First-principles data

Q: What does rev-vdW-DF2 give for SnH3Cl (No. 36) (at 1 GPa)?
A: The direction-averaged hole mass m_h (harmonic mean) is 1.324 m0.

Task: estimate the r2SCAN meta-GGA result for SrTaAsO6 (No. 149) (remark: doubtful).
Answer: direction-averaged hole mass m_h (harmonic mean) 6.113 m0